compound; symmetry; case; theory; result
LaPt5; P6/mmm; +1.8% shear strain between [1-100] and [11-20]; r2SCAN; "average nearest-neighbor distance 2.764 Å; minimum first-shell coordination distance d_min of Pt 2.690 Å; distance from platinum to the furthest atom in its first coordination sphere 2.732 Å"
aluminium nitride; -; sheet, uniaxially strained by +0.8% along a shortest lattice vector; PBEsol; "average nearest-neighbor distance 1.801 Å; thickness excluding van der Waals radii 0.000 Å; minimum first-shell coordination distance d_min of N 1.801 Å; distance from nitrogen to the furthest atom in its first coordination sphere 1.804 Å; in-plane lateral strain -0.383 %"
ordered W0.25Mo0.75S2; Pmm2; under +1.8% shear between [100] and [010]; PBE+D3(BJ); "average nearest-neighbor distance 2.400 Å; minimum first-shell coordination distance d_min of W 2.399 Å; distance from tungsten to the furthest atom in its first coordination sphere 2.406 Å"
LaS2; P4/nmm; on the lattice of ErS2; PBEsol; "average nearest-neighbor distance 2.715 Å; mean bond length between the La site and its 9 nearest neighbours 2.816 Å"
TiSi3O8; Cmmm; on the lattice of GeSi3O8; PBEsol; "average nearest-neighbor distance 1.782 Å; mean bond length between the Ti site and its 6 nearest neighbours 1.903 Å"
manganese iron boride MnFe3B4; Pm; (001) biaxial strain, ε_∥ = +2%, ε_⊥ = 0; PBEsol; "average nearest-neighbor distance 1.982 Å; minimum first-shell coordination distance d_min of Fe 2.138 Å; distance from iron to the furthest atom in its first coordination sphere 2.212 Å"
silver manganese fluoride Ag2MnF4; I4/mmm; lattice fixed to that of K2MnF4; PBEsol; "average nearest-neighbor distance 2.158 Å; mean bond length between the Ag site and its 9 nearest neighbours 2.887 Å"
SrGa2P2; P63/mmc; on the lattice of CaGa2P2; PBE; "average nearest-neighbor distance 2.535 Å; mean bond length between the Sr site and its 6 nearest neighbours 2.988 Å"